DFT results

compound	symmetry	theory	remark	highest Γ-point phonon frequency [cm⁻¹]
BaAg2SiSe4	I-42m	PET-OMAD-S (machine-learned potential)	without LO-TO splitting	400